Calculated properties

Formula; Case; Functional; Remark; −kB d ln k_des/d(1/T) of the gaseous product at 250 °C [eV]; Base-10 logarithm of the product desorption rate constant in s⁻¹ at 250 °C
amorphous Si3N4 with 4.3 NH2 and 4.3 NH per nm²; "reaction Ru(tmm)(CO)3 → Ru(tmm)(CO)2* + CO (Ru(tmm)(CO)3 = tricarbonyl(trimethylenemethane)ruthenium) at a full inhibitor layer of butanal (bound by butanal → C4H8O*; 0.9 per nm²), 1.16 nm² cell, gas at 10 Pa"; transition-state theory on rev-vdW-DF2//r2SCAN+rVV10; "not checked against measurements; its edge-sharing tetrahedra may be unusually reactive; one patch of a glass that a learned potential made; the slab has a lower form; with estimated vibrations"; 0.24; 11.9
amorphous HfO₂ surface bearing 6.7 OH groups per nm²; "reaction C6H15OSi* + H* → C6H16OSi at a full inhibitor layer of butyl(dimethylamino)dimethylsilane (bound by SiMe2(nBu)(NMe2) + H* → SiC6H15* + C2H7N; 2.5 per nm²), 1.19 nm² cell"; transition-state theory on optB88-vdW//r2SCAN+rVV10; "r2SCAN+rVV10 missed its lab check on layers' densities and losses; one patch of a glass that a learned potential made; other bonds change too"; 1.48; 6.0